{"formula": "AgCu2GaS4", "sg": "No. 31", "case": "-3% axial strain along [001] at fixed cross-section", "xc": "r2SCAN-L", "density of states within about 0.4 eV of the Fermi energy [states/eV per atom]": 0.683}
{"formula": "Bi2NbSi2Zr", "sg": "No. 99", "case": "under uniaxial strain of -2.4% in the [001] direction", "xc": "mBEEF", "volume [Å3/atom]": 19.8}
{"formula": "As3B7Sb4", "sg": "No. 146", "case": "biaxially strained by -1.2% in the (0001) plane", "xc": "HSEsol", "computed smallest direct gap [eV]": 2.376}
{"formula": "ZrTi3O8", "sg": "Pm", "xc": "DFT-PBEsol", "volume [Å3/atom]": 12.1}
{"formula": "BiSCl", "sg": "Pnma", "case": "on the lattice of BiSBr", "xc": "rev-vdW-DF2", "conduction-band effective mass [m0]": 0.48}
{"formula": "Hg2MgTe3", "sg": "No. 164", "xc": "DFT-PBEsol", "enthalpy of formation [eV atom⁻¹]": -0.28}
{"formula": "Ge3O8Ru", "sg": "No. 71", "case": "at the lattice parameters of RuIr3O8", "xc": "DFT-r2SCAN", "mean distance to the closest neighbouring atom [angstrom]": 1.956, "mean distance d_avg of the 6 nearest atoms from the Ge site [angstrom]": 1.974}
{"formula": "Au2Cu3Pd3", "sg": "No. 65", "case": "biaxially strained by +2% in the (001) plane", "xc": "SevenNet-l3i5 (machine-learned potential)", "volume [Å3/atom]": 15.0}
{"formula": "Al3CoIrNiZr3", "sg": "No. 174", "case": "biaxially strained by +2.4% in the (0001) plane", "xc": "MS0", "density of states within about 0.2 eV of the Fermi energy [states/eV per atom]": 0.466}
{"formula": "CdCl6Ge", "sg": "No. 148", "xc": "mBEEF", "remark": "doubtful", "directionally averaged hole effective mass (harmonic mean) [m0]": 2.377}
{"formula": "InMgSbSn", "sg": "No. 99", "xc": "DFT-PBEsol", "enthalpy of formation [eV atom⁻¹]": -0.08}
{"formula": "Ru3AlCo3", "sg": "R3m", "xc": "PET-OMat-S (machine-learned potential)", "remark": "not the ground state", "modulus of rigidity (Hill average) [GPa]": 105.6, "isotropic Young's modulus in the Voigt–Reuss–Hill (VRH) scheme [GPa]": 270.3, "elastic stiffness constant C11 [GPa]": 372.9, "elastic stiffness constant C12 [GPa]": 131.3, "elastic stiffness constant C13 [GPa]": 109.9, "elastic stiffness constant C33 [GPa]": 394.8}
{"formula": "CsAuTeSe2", "sg": "C2/c", "xc": "DFT-PBEsol", "remark": "doubtful", "static k value": 14.2}
{"formula": "Zr3TiO8", "sg": "P-43m", "case": "-1.2% biaxial strain in the (001) plane", "xc": "DFT-r2SCAN", "volume [Å3/atom]": 10.8}
{"formula": "AlIn2Mn5", "sg": "No. 139", "xc": "r2SCAN-L", "density of states within about 0.2 eV of the Fermi energy [states/eV per atom]": 0.623, "spin polarization around the Fermi energy [%]": -22.61, "largest single-site spin moment (m_max) [μB]": 2.588}
{"formula": "Cu3In8Ir", "sg": "No. 221", "xc": "DFT-r2SCAN", "volume [Å3/atom]": 21.0}
{"formula": "Nb3Ta2W3", "sg": "No. 71", "xc": "SOGGA", "enthalpy of formation [eV atom⁻¹]": -0.04}
{"formula": "Co2Ni2RuSi10", "sg": "No. 160", "case": "P = 6 GPa", "xc": "DFT-r2SCAN", "computed bandgap [eV]": 0.00}
{"formula": "CdO4Zn3", "sg": "No. 115", "xc": "DFT-PBEsol", "volume [Å3/atom]": 12.7}
{"formula": "CaC2", "sg": "I4/mmm", "case": "+4.5% biaxial strain in the (001) plane, other dimensions held", "xc": "SevenNet-0+D3(BJ) (machine-learned potential)", "strain energy per atom [meV per atom]": 23.52, "average in-plane stress (σ_xx + σ_yy)/2 (tensile > 0) [GPa]": 4.785}
{"formula": "Hg3Te4Zn", "sg": "No. 38", "xc": "PBEsol+D3(BJ)", "remark": "doubtful: it includes the strain energy of another functional's geometry", "energy relative to the I-42m ordering [meV per atom]": 8.614}
{"formula": "AuC2Hf4Hg", "sg": "No. 187", "xc": "DFT-r2SCAN", "unit cell dimension a [angstrom]": 3.287, "unit cell dimension c [angstrom]": 14.29, "ρ [g/cm^3]": 14.10, "mean distance to the closest neighbouring atom [angstrom]": 2.452}
{"formula": "HfN4Ta4", "sg": "No. 87", "xc": "PET-OMat-S (machine-learned potential)", "minimum optical phonon frequency ω_min at the Γ point (imaginary modes negative) [cm-1]": 76.70}
{"formula": "MgCu5S3Te3", "sg": "P3m1", "xc": "DFT-PBEsol", "volume [Å3/atom]": 20.9}